Computed values

We ran AM05 on Cs2Ag2ZnHgSe4 [C222] and found that its highest zone-centre vibration of the computed cell is 187.2 cm⁻¹. We ran r2SCAN on post-perovskite magnesium metasilicate (+1% [010] uniaxial strain) and found that its longest distance from Mg to its first shell of neighbours is 2.284 Å and its mean transverse strain is -0.116 %. We ran PBEsol on RbCu3TeSe [P3m1] (remark: without LO-TO splitting) and found that its highest zone-center phonon is 321 cm-1. We ran r2SCAN on HfCu2Zn [P4/mmm] and found that its resistivity times mean free path, ρλ (along c) is 5.951 10⁻¹⁶ Ω m². When Ca2Sc2O5 [P4/mmm] is calculated with PBEsol, the formation energy is -3.16 eV/atom. When LaTa2Ge2 [I4/mmm] is calculated with PBEsol, the resistivity times mean free path, ρλ (in the basal plane) is 15.97 10⁻¹⁶ Ω m², the resistivity times mean free path, ρλ (along c) is 34.53 10⁻¹⁶ Ω m² and the Poisson's ratio (Hill average) is 0.344. When Bi3AsSe6 [R3m] (biaxial ε∥ = +1%, (0001) plane) is calculated with HSE06+D3(BJ), the calculated band gap is 0.49 eV. When Bi2O2Se (bismuth oxyselenide) [I4/mmm] is calculated with DD-r2SCANH, the calculated smallest direct gap is 2.276 eV. When TiRuIrAl [F-43m] is calculated with r2SCAN, the electron effective mass is 0.43 m_e. We ran r2SCAN on Ca3WO6 [P21/c] (+1.5% shear strain between [100] and [010]) and found that its energy relative to the unstrained cell is 0.657 meV/atom and its shear stress is 1.092 GPa. When chalcopyrite ZnGeSb2 [I-42d] is calculated with LDA, the bulk modulus is 55 GPa. We ran HSE06 on V3Mo3Sb2 [R32] and found that its density of states within about 0.2 eV of the Fermi level is 0.538 states/eV per atom. When GaBP2 [P3m1] is calculated with MS-PBEl, the electron effective mass is 0.32 m_e. We ran HSE06 on SrGe2Te3 [P-3m1] and found that its volume is 30.2 Å³/atom. When NbRu2In [Fm-3m] is calculated with optB88-vdW, the calculated band gap is 0.00 eV. We ran r2SCAN on Zn2STe [R3m] and found that its volume is 23.9 Å³/atom. When Sc4SnC2Sb [P-6m2] is calculated with AM05 (remark: doubtful: the average over energy may be far from the value at the Fermi level itself, and can even change the other way), the density of states within about 0.2 eV of the Fermi level is 0.369 states/eV per atom. When TaWMo2S8 [P3m1] is calculated with HSE06+D3(BJ), the formation energy is -1.10 eV/atom. When SnGeBi2Se5 [R3m] is calculated with optB86b-vdW, the formation energy is -0.36 eV/atom. We ran PET-MAD-S 1.6 (machine-learned potential) on BaMg4Ga2Si [P4/mmm] and found that its volume is 24.0 Å³/atom. We ran r2SCANh on ScAgSSe [R3m] and found that its calculated band gap is 2.00 eV. We ran r2SCAN on Al4N3As [Pmm2] and found that its volume is 12.6 Å³/atom. We ran PBEsol on CaO2 [Pa-3] and found that its lowest optical phonon at the zone centre (negative if imaginary) is 118.0 cm⁻¹, its mean electronic relative permittivity is 3.288, its long-wavelength refractive index (mean over directions) is 1.813 and its birefringence (extraordinary less ordinary index) is 0.000. Experiment gives CaO2 (tetragonal, I4/mmm) a refractive index of 1.895 (at 589 nm). When CsRbLi2Zn2O4 [C222] (+2% uniaxial strain along [001], other dimensions held) is calculated with PBEsol, the energy relative to the unstrained cell is 2.169 meV/atom and the uniaxial stress, positive in tension is 2.384 GPa.